Computed values

| Formula | Space group | System | Functional | Remark | Result |
|---|---|---|---|---|---|
| Ca3MgHg4As4 | P1 | - | HSE06 hybrid DFT | - | hole mass (harmonic mean over directions) 0.287 m_e |
| SrMgZn2F8 | Cmmm | - | r2SCAN meta-GGA | doubtful | hole mass (harmonic mean over directions) 4.815 m_e |
| ordered Pt2AgSe0.5S2.5 | Cm | - | HSE06 hybrid DFT | - | hole mass (harmonic mean over directions) 0.778 m_e; energy of mixing from Pt2AgSe3 and Pt2AgS3 in the P-3m1 structure 3.432 meV/atom |
| PdTeO3 | P21/m | sheet, 1 layer | r2SCAN meta-GGA | - | hole mass (harmonic mean over directions) 1.701 m_e |
| CsCNSe | Pnma | - | BLYP | doubtful | hole mass (harmonic mean over directions) 3.316 m_e |
| CsRb2Au3Sb2 | R-3m | - | r2SCAN meta-GGA | - | hole mass (harmonic mean over directions) 0.469 m_e; shear modulus (Hill average) 8.68 GPa; Young's modulus (Hill average) 22.58 GPa; elastic constant C11 27.48 GPa; elastic constant C12 10.55 GPa; elastic constant C13 14.64 GPa |
| NaMg2AlSe3S | Cm | - | HSE06 hybrid DFT | doubtful | hole mass (harmonic mean over directions) 1.706 m_e |
| La2SeF2Cl2 | R-3m | sheet, 2 layers | DFT-LDA | - | hole mass (harmonic mean over directions) 0.591 m_e |